Computed values

Mo((CH3)3CN)2(N(CH3)2)2* → Mo(CH3C(CH2)(CH3)N)((CH3)3CN)(N(CH3)2)2* + H* step on Mo(321) with a preadsorbed NH layer of 9.0 nm⁻², simulation cell of 1.67 nm² in the surface plane; harmonic transition-state theory on r2SCAN+rVV10//rev-vdW-DF2 (remark: the same calculation in rev-vdW-DF2 missed its lab check on clean surfaces' barriers; the barrier may be far too high, as the path may not begin at the reactant's lowest pose; the search may have missed a lower arrangement of the layer; any barrier to entering the layer is left out; may be too fast, as any rise to the separated fragments isn't counted); log10 of the unblocked reaction probability per gas-surface encounter at 300 °C (no blocking by the layer): -5.3